At the MS0 level, the (100) surface of HfNbAu (P4/nmm) (8.5 Å film) (remark: doubtful: it includes the strain energy of another functional's geometry) shows a surface formation energy of 2.18 J m⁻².